- NbPt₂Al in Fm-3m, at the lattice parameters of NbRu₂Al: DFT-HSE06 calculated band gap 0.00 eV
- Co6CuAg in Pmm2, at 2.5 GPa: DFT-HSE06 calculated band gap 0.00 eV
- Cu3Se2 in R32: OFR2 calculated band gap 0.00 eV
- Mn₃Fe₂Ni in P3m1: WC calculated band gap 0.00 eV
- ordered HgS₀.₂₅Se₀.₅Te₀.₂₅ in P2/m, at the lattice parameters of Pb₄SSe₂Te: DFT-HSE06 calculated band gap 0.00 eV
- VMnFeGa in F-43m, +3.6% uniaxial strain along [111]: rVV10 calculated band gap 0.00 eV
- InBiSe₂ in R3m, uniaxial [1-100] strain of +1%: DSH (remark: doubtful: the k-points may have missed a band edge, or a crossing of bands) calculated band gap 0.59 eV
- Sr₂MgNbO₆ in C2/m, (001) biaxial strain, ε_∥ = +3%, ε_⊥ = 0: DFT-r2SCAN calculated band gap 0.00 eV
- IrCu₄Al₅ in P4/mmm: DFT-HSE06 calculated band gap 0.00 eV
- TiVO₄ in I-4m2, -1.5% (001) biaxial strain: DFT-PBEsol calculated band gap 0.00 eV
- Y₂OS₂ in P4/nmm, at the lattice parameters of Bi₂OS₂: HSE06+D3(BJ) calculated band gap 0.81 eV
- Y4As3P in Pm-3m, on the lattice of Pu4As3P: TM calculated band gap 0.00 eV
- CaMgCu₂As₂ in P-3m1: HSE12s calculated band gap 0.46 eV
- C28F14O6 in P21/c: r2SCAN+D3(BJ) calculated band gap 0.99 eV
- Li₂CdGeS₃Se in Cm: SCAN+rVV10 calculated band gap 2.28 eV
- ordered Sn₀.₅Ge₀.₅Se₀.₅Te₀.₅ in R3m, -2% (10-10) biaxial strain: DFT-HSE06 calculated band gap 0.30 eV
- K4TlInCl6 in C2/m, +1% biaxial strain in the (010) plane: CAM-B3LYP calculated band gap 7.04 eV
- Pb4CdS4Te in I4/m, +0.5% uniaxial strain along [100]: DFT-HSE06 calculated band gap 1.25 eV
- GaBP₂ in P-4m2, at the lattice parameters of GaBAs₂: evGW0@r2SCAN calculated band gap 1.73 eV
- Nb₂Au₄Cd₃ in P-3m1: PBEsol+DMFT calculated band gap 0.00 eV
- NiCu₃Al in I4mm, external pressure of 5 GPa: DFT-HSE06 calculated band gap 0.00 eV
- TlAg₂BiCl₆ in R-3: DD-r2SCANH calculated band gap 4.97 eV
- n-decane (C₁₀H₂₂), external pressure of 2 GPa: mBJ calculated band gap 9.16 eV
- Ni₂Cu₇Sn₃ in P3m1, external pressure of 10 GPa: OFR2 calculated band gap 0.00 eV